Simulation summary

DFT-r2SCAN run on amorphous gallium zinc oxide with an atomic Ga:Zn ratio of 5:1, Ga atom (bonded to 4 O; 3.75 Å from the defect) at an O vacancy (charge 0; the missing O was bonded to 3 Ga; nearest metals Ga at 1.6 Å, Ga at 1.6 Å, Ga at 2.9 Å, Zn at 3.7 Å and Ga at 3.7 Å) (remark: not checked against measurements; a learned potential made the glass; with the core hole its sign may differ) finished: Ga 1s binding energy shift in the initial-state approximation, relative to the Ga mean in the pristine film = -0.14 eV, initial-state contribution to the Ga 1s binding energy shift, referenced to the same atom with no defect present = 0.01 eV
DFT-r2SCAN run on amorphous In-Ga-Zn oxide (In:Ga:Zn = 2:3:1), Ga atom (bonded to 3 O and 1 H; to 4 O without the defect; 1.56 Å from the defect) at an O vacancy with one H 2.9 Å away (charge -1; as H on metal; the missing O was bonded to 1 In and 2 Ga; the metals nearest to the vacant site are Ga at 1.4 Å, Ga at 1.6 Å, In at 2.2 Å, Ga at 2.8 Å and Ga at 3.5 Å) (remark: not checked against measurements; a learned potential made the glass; metals trap two of the electrons, and in HSE06 such forms are almost never as stable as charge +1; without the cell's charged background, about 0.2 eV higher per unit of positive charge; with the core hole its sign may differ) finished: Ga 1s binding energy shift in the initial-state approximation, relative to the Ga mean in the pristine film = 0.11 eV, initial-state contribution to the Ga 1s binding energy shift, referenced to the same atom with no defect present = 0.13 eV